DFT results

PBEsol ΔSCF on r²SCAN+rVV10 geometries run on amorphous HfO2 with 6.7 OH per nm², Hf atom (in Cl2HHfO; bonded to O and 2 Cl, and to 2 O of the surface) of the adsorbed product of the step O-HfCl3* + H2O → O-HfCl2(OH)* + HCl (earlier: HfCl4 binds at O-H and loses Cl as HCl), coverage 0.84 per nm² (remark: not checked against measurements; one small patch, and a learned potential made the glass; the product may have lower forms; less sure for a transition metal in a compound) finished: ΔBE(Hf 4f7/2) vs. gas-phase HfCl₄ (reference Hf bonded to 4 Cl) = -2.99 eV